PET-OMat-S (machine-learned potential) predicts that Li2CdSiSe4 (I-4) (+1.2% biaxial strain in the (001) plane) has an energy relative to the unstrained cell of 0.849 meV/atom and a mean in-plane stress, positive in tension of 0.437 GPa. PET-OMat-S (machine-learned potential) predicts that tetragonal HgP$_{6}$Sn$_{3}$Zn$_{2}$ (#115) (+3% biaxial (001) strain at constant perpendicular cell length) has an energy relative to the unstrained cell of 17.28 meV/atom and a mean in-plane stress, positive in tension of 3.573 GPa.